Calculated properties

crystal, symmetry, system, method, remark, result
Pd5Sn7, C2, -, r²SCAN, -, magnetic moment 0.00 μB per atom
tetradymite-type Bi2Te2Se, "R-3m, #166", -, r2SCAN+D4, -, shear modulus 17 GPa; Young's modulus 42 GPa
Al4 C1 N2 O1, "I-42m, #121", -, r²SCAN, -, density 3.16 g/cm³; energy above competing phases 73 meV/atom; cohesive energy 5.80 eV/atom
Co3 Ni1 (0001) surface, "P63/mmc, #194", sites: 1, "RPA, on RPBE's structures", -, adsorption energy of H in the RPA -0.40 eV; adsorption energy of CO in the RPA -0.92 eV; adsorption energy of H less that of CO in the RPA 0.51 eV
Ag8 Cd4 Mn1 S4 Se12 Sn3, "Cm, #8", -, r2SCAN+rVV10, -, largest atomic moment 3.59 μB; magnetisation 0.04 T; size of the spin polarisation at Fermi level 96 %; lead of parallel spins over the best other order 23 meV per magnetic atom
Zn2Ti3O8, P63mc, -, "HSE06 with spin-orbit coupling where it matters, over all directions", -, electron effective mass 2.61 electron masses
Pb1 S3, "P21/m, #11", -, r2SCAN+rVV10, -, formation energy -0.25 eV per atom
La4 Pb1 Sb2 (0 0 1) surface, "I-42d, #122", -, r2SCAN+rVV10, -, surface energy 0.99 J/m²
delafossite CuAlO2, R-3m, -, HSE06, -, calculated band gap 3.48 eV
F2 O2 Sr2 (0 0 1) surface, "C2/m, #12", -, r2SCAN+rVV10, -, surface energy 0.56 J/m²
Cd15 Ni1 O16, "Im-3m, #229", -, HSE06, the magnetic order is undecided, magnetic moment 0.06 μB per atom
C3 Hg1 K1 N3 O3, "Pnma, #62", -, HSE06, -, calculated least direct gap 4.91 eV; calculated band gap with spin-orbit coupling 4.76 eV